{"formula": "Zr₆CoIn₂", "sg": "P6̄2m, No. 189", "xc": "MACE-MPA-0 (machine-learned potential)", "E_form [eV atom⁻¹]": -0.28}
{"formula": "LiCN", "sg": "Pnma", "xc": "HSE06", "E_form [eV atom⁻¹]": -0.30, "measured": "formation enthalpy -121 kJ/mol"}
{"formula": "NaICl₂", "sg": "P6₃/mmc, No. 194", "xc": "PET-OMAD-S (machine-learned potential)", "E_form [eV atom⁻¹]": -1.05}
{"formula": "TaSnSe2", "sg": "P63/mmc", "xc": "r2SCAN", "E_form [eV atom⁻¹]": -0.68}